Computed values

formula  symmetry  functional  E_f [eV atom⁻¹]
RuNi3  No. 139  PET-OMat-S (machine-learned potential)  0.10